Calculated properties

1. Ho₄O₄(BO₃)Cl (P2₁/c, No. 14): r2SCAN single-crystal elastic constant C11 207 GPa, single-crystal elastic constant C12 91.4 GPa, single-crystal elastic constant C13 72.3 GPa, single-crystal elastic constant C22 222 GPa, single-crystal elastic constant C23 106 GPa, single-crystal elastic constant C33 208 GPa
2. Pt₂ZrSi (Cmcm, No. 63): r2SCAN unscreened Drude ħω_p 3.57 eV, minimum unscreened plasma energy over polarizations 2.54 eV, energy of the lowest plasmon mode 19.64 eV, percentage of solar radiation absorbed by an opaque slab 50 %, visible transmittance T_vis at a film thickness of 10 nm 17 %, hyperbolic bandwidth 0.00 eV
3. Sc₅Au₄In (P4/mmm, No. 123): r2SCAN spectral reflectance R(λ) at 450 nm 38 %, spectral reflectance R(λ) at 550 nm 38 %, spectral reflectance R(λ) at 633 nm 44 %, spectral reflectance R(λ) at 650 nm 45 %
4. Y₄RhIr (C2/c, No. 15): r2SCAN hydrostatic bulk modulus 65.4 GPa
5. LiWSb2O8 (Cmmm): r2SCAN+U unsigned on-site spin magnetic moment (W, w/ SOC) 0.39 μB
6. Y₆Pt₅Cu (Immm, No. 71): r2SCAN E_form -1.1 eV atom⁻¹
7. Er2OS2 (P21/c): r2SCAN single-crystal elastic constant C46 -0.8 GPa
8. C₃₈H₃₂Cl₄Si₂ (P1̄, No. 2): r2SCAN r2SCAN band gap before spin-orbit correction 3.39 eV
9. MnCmGeO5 (P-1): r2SCAN+U effective mass of electrons 3.00 m_e
10. GdCuI (C2/m, No. 12): r2SCAN+rVV10 E_form -0.9 eV atom⁻¹
11. Ta₂Se₈I (I422, No. 97): r2SCAN+rVV10 smallest selenium–selenium separation d_min 2.41 angstrom, Ta–Se nearest-neighbor distance 2.60 angstrom, Se–I nearest-neighbor distance 3.23 angstrom
12. Cu₂ZrSeS₂ (C2/m, No. 12): r2SCAN zirconium electric field gradient (Vzz) -4.18 ×10²¹ V/m², ηQ(Zr) 0.71, magnitude of the Zr quadrupole coupling constant 17.8 MHz, highest-frequency Zr NQR line 4.94 MHz, selenium electric field gradient (Vzz) -12.2 ×10²¹ V/m², ηQ(Se) 0.70